Simulation summary

Within HSE06-D3(BJ)//r2SCAN+rVV10, the etch step (*O)2SiF2 + HF(g) + HF(g) → (*O)SiF3 + *OH + HF(g) (HF breaking the Si-O back bond, with a second HF as the proton's relay) on F-terminated α-quartz SiO2(0001) (9.7 F/nm²) (1.44 nm² cell) (remark: not checked against measurements) is found to have a pre-reaction coadsorption energy of the two molecules (negative values indicate binding) of -0.50 eV, a reaction energy from separated reactants to separated products of 0.03 eV, a ΔE_rxn (separated reactants → separated products, best site found) of -0.28 eV and an energy of the adsorbed products relative to the separated reactants of -0.21 eV.